An O atom (bonded to 3 In and 1 Zn; 3.95 Å from the defect) at an O vacancy with one H 4.1 Å away (charge -1; as H on metal; the missing O was bonded to 3 In and 1 Ga; the metals nearest to the vacant site are In at 1.6 Å, In at 1.7 Å, In at 2.5 Å, In at 3.3 Å and In at 3.4 Å) in amorphous InGaZnO_x (In/Ga/Zn molar ratio 4/1/1) was studied in LAK on r2SCAN geometries (remark: such values missed their lab check; a learned potential made the glass; it may ionize in a larger cell; metals trap two of the electrons, and in HSE06 such forms are almost never as stable as charge +1), where its electric quadrupole coupling constant C_Q of the O-17 nucleus equals 2.82 MHz.
Within LAK on r2SCAN geometries, an O atom (bonded to 3 In and 1 Zn; 2.85 Å from the defect) at an O vacancy holding one H (charge +1; as H on metal; the missing O was bonded to 2 In, 1 Ga and 1 Zn; nearest metals In at 2.0 Å, In at 2.1 Å, Ga at 2.7 Å, Zn at 2.9 Å and Zn at 3.0 Å) in amorphous In-Ga-Zn oxide (In:Ga:Zn = 3:2:1) (remark: such values missed their lab check; a learned potential made the glass) is found to have an electric quadrupole coupling constant C_Q of the O-17 nucleus of -2.66 MHz.